First-principles data

formula	system	theory	remark	result
EtCpH adsorbed on Si-terminated NiSi2(111)	EtCpH: 1-ethylcyclopentadiene	r²SCAN+rVV10//rev-vdW-DF2	the same calculation in rev-vdW-DF2 missed its lab check on binding energies	harmonic free energy of adsorption at 10 Pa (200 °C) -0.16 eV; harmonic free energy of adsorption at 10 Pa (300 °C) 0.13 eV; harmonic free energy of adsorption at 10 Pa (400 °C) 0.43 eV
Ca and Zr co-doped wurtzite AlN (12.5% and 12.5% of cation sites, respectively)	stress-free, Al36Ca6Zr6N48 SQS supercell, one configuration, monodomain	DFT (r2SCAN)	the same calculation in r2SCAN+rVV10 missed its lab check	piezoelectric constant d33 12.6 pm/V; piezoelectric constant d31 -4.8 pm/V; piezoelectric constant d15 -3.0 pm/V; piezoelectric constant d33,f of a clamped film (along c) 7.97 pm/V
process CH3OO(g) + e⁻ → OCH3⁺(g, rearranged) + O(g) + 2e⁻	parent molecule: methylperoxyl radical	CCSD(T)//ωB97X-D3(BJ)	not checked against measurements	thermochemical threshold energy at 0 K 9.67 eV
Si dangling bond with mixed back-bonding (two C, one N) near nitrided-SiO2-covered 4H-SiC(11-20)	0.6 Å into the 4H-SiC from interface 2, total charge 0, reaction: Si• + H2 → Si-H + H	DFT (r2SCAN)	one path at one site in one model; a doubtful saddle; no saddle lies above both ends; the same calculation in HSE06 missed its lab check	energy of the transition state relative to the neutral dangling bond alone and H2 in the gas 0.85 eV
WO2I2 on the (110) surface of tungsten	-	rev-vdW-DF2	some starts fell apart, so it may be short-lived	shortest bond from adsorbate W to surface W 2.65 Å; shortest bond from adsorbate I to surface W 2.86 Å; shortest bond from adsorbate O to surface W 1.98 Å; longest W-I bond length within the adsorbate 3.18 Å; longest W-O bond length within the adsorbate 1.88 Å
the reaction NH* → H* + N* on Al-terminated θ-CuAl2(001)	-	harmonic transition-state theory on optB88-vdW//rev-vdW-DF2	the same calculation in rev-vdW-DF2 missed its lab check on barriers	log10 of the forward rate constant in s⁻¹ (200 °C) -3.6; log10 of the forward rate constant in s⁻¹ (300 °C) -0.7; log10 of the forward rate constant in s⁻¹ (400 °C) 1.4; log10 of the backward rate constant in s⁻¹ (300 °C, per site at unit coverages) 2.2
reaction cyclo[CH(SiI2)CHCHCHCH]* → cyclo[CH(SiI)CHCHCHCH]* + I* on Si-terminated NbSi2(10-12)	-	RPBE//rev-vdW-DF2	not checked against measurements; a bond is so stretched that an adsorbate may be little more than its pieces	reaction energy (each species adsorbed separately) -0.51 eV
underdense amorphous InGaZnO4 of density 5.24 g/cm³	H atom (neighbours In at 1.75 Å (which has 5 O); nearest O at 2.59 and 2.74 Å) at interstitial H (charge -1; as H on metal; nearest metals In at 1.7 Å, Ga at 2.7 Å, Zn at 3.0 Å, Zn at 3.3 Å and Ga at 3.5 Å)	LAK on r²SCAN geometries	such values missed their lab check, which had only other elements; a learned potential made the glass; usually not the lowest form at this charge	quadrupole coupling C_Q of ²H 0.060 MHz; field-gradient asymmetry η 0.06